Ni$_{5}$Al$_{3}$ in Cmmm, orthorhombic, antisite Al on the Ni sublattice (Al$_\text{Ni}$), site of multiplicity 2 and symmetry mmm, with the a axis shorter than b; DFT-r2SCAN; relaxation volume in a 128-site supercell 4.2 Å³; Bader charge of the Al antisite atom 1.93 e
NiSi in Pnma, orthorhombic, Sb replacing Si (Sb$_\text{Si}$); DFT-r2SCAN; relaxation volume in a 192-site supercell 10.6 Å³; d$_{min}$(defect–Ni) 2.41 Å; displacement of the Sb defect atom from its site center 0.07 Å; Bader charge of the Sb defect atom 0.37 e